Simulation summary

Ga₃Al₂InSb₆ (space group Cm); rev-vdW-DF2 (remark: doubtful: it includes the strain energy of another functional's geometry); ΔE_mix vs. Cm GaAlSb₂ and Cm GaInSb₂ 3.345 meV atom⁻¹